First-principles data

Compound	Space group	Case	Functional	Result
tin monocarbide	R3m	-	DFT (PBE)	volume 16.4 Å³/atom
AuBe5-type ZrNi5	F-43m	-	DFT (PBEsol)	volume 12.0 Å³/atom
NiFe2Mn	P4mm	-	MEAM (force field)	lowest optical phonon at the zone centre (negative if imaginary) 116.3 cm⁻¹
MnAgRb2F6	Fm-3m	-0.8% uniaxial deformation along [111]	DFT (PBEsol)	density of states within about 0.2 eV of the Fermi level 0.213 states/eV per atom; spin polarisation near the Fermi level 100 %; largest spin moment on one atom 3.334 μB; energy relative to the unstrained cell 0.141 meV/atom; uniaxial stress, positive in tension -0.323 GPa
PtPdNi2	R3m	on the lattice of FePdNi2	DFT-LDA	density of states within about 0.2 eV of the Fermi level 1.523 states/eV per atom; mean Fermi velocity 2.907 10⁵ m/s; spin polarisation near the Fermi level -53.28 %; largest spin moment on one atom 0.692 μB
AlNbTiC	P-3m1	-	DFT-LDA	volume 13.8 Å³/atom
RhAl3	Pm-3m	-	rev-vdW-DF2	lowest optical phonon at the zone centre (negative if imaginary) 118.6 cm⁻¹
Pd5Ca	P6/mmm	+1.6% equibiaxial strain in (0001), other strain components zero	SevenNet-0 (machine-learned potential)	lowest optical phonon at the zone centre (negative if imaginary) -43.45 cm⁻¹